Simulation summary

When MoO2Cl2 adsorbed on a full inhibitor layer of butylphosphonic acid (bound by BuPO3H2 + OH* → PC4H10O3* + H2O; 3.4 per nm²), less one molecule per cell, on amorphous MoO3 with 4.1 OH per nm² (a model of molybdenum's native oxide) (1.46 nm² cell) is calculated with transition-state theory on ωB97M-V//r2SCAN+rVV10 (remark: not checked against measurements; one patch of a glass that a learned potential made; the reference layer relaxed to a lower form; with estimated vibrations), the log10 of the molecular desorption rate constant in s⁻¹ at 250 °C is 11.1 and the log10 of the molecular desorption rate constant in s⁻¹ at 400 °C is 12.7. When the reaction CH3CHO* → CH3CO* + H* on Mo(110) is calculated with optB88-vdW//rev-vdW-DF2 (remark: not checked against measurements), the reaction energy relative to isolated adsorbed species, without coadsorbate interactions is -0.55 eV. We ran r2SCAN+rVV10 on the reaction Al(PMe3)* + 3 F* → AlF3(PMe3)(g) at the added Al atom (originally bonded to 5 F) on alpha-AlF3 (01-12) slab with one surplus AlF3 formula unit on the surface (in-plane supercell area: 1.92 nm2) (remark: not checked against measurements; a state may be metastable) and found that its etch product desorption energy is 2.83 eV. We ran r2SCAN-D4//ωB97X-D3(BJ) on the gas-phase dissociative electron attachment e⁻ + SH(OEt) → SH⁻ + OEt (remark: not checked against measurements; a structure keeps a stray imaginary mode) and found that its thermochemical threshold at 0 K is 0.09 eV. We ran DFT (r2SCAN) on an oxygen interstitial defect in cubic Al (space group Fm-3m) (most stable position, O coordination: 4 Al) and found that its ħω_min of the three O normal modes (frozen host) is 57 meV, its energy quantum of the second-highest of the three localised oxygen vibrations with the host held fixed is 57 meV and its energy of the highest of the three local vibrational modes of O in a frozen host lattice is 57 meV. We ran LAK on r2SCAN geometries on an O atom (bonded to 2 In and 1 Zn at 1.90 to 2.05 Å) in amorphous In-Ga-Zn-O (In:Ga:Zn = 3:1:2) (no defects, quench #5) (remark: such values missed their lab check; a learned potential made the glass) and found that its nuclear quadrupole coupling constant C_Q of ¹⁷O is 5.28 MHz. When the gas-phase reaction BMe2(SH) → BMe2 + SH is calculated with a collision-limit estimate on r2SCAN-D4//PBE0-D3(BJ) (remark: not checked against measurements), the log10 of the upper limit to the high-pressure-limit rate constant (s⁻¹) at 200 °C is -30.1, the log10 of the upper limit to the high-pressure-limit rate constant (s⁻¹) at 300 °C is -21.6 and the log10 of the upper limit to the high-pressure-limit rate constant (s⁻¹) at 400 °C is -15.7. When polar o-ZrO2 co-doped on the cation sublattice with Y (12.5%) and Ta (12.5%) (fully relaxed at zero stress, one Zr24Y4Ta4O64 special quasirandom structure, uniform switching path that exchanges the polar and spacer layers) is calculated with r2SCAN+rVV10 (remark: this method missed its lab check; another path to the same state is lower; real films switch at far lower fields), the forward intrinsic coercive field (maximum-slope estimate from the switching path) is 11.2 MV/cm and the E_c,int from the path's maximum slope, backward direction is 13.3 MV/cm.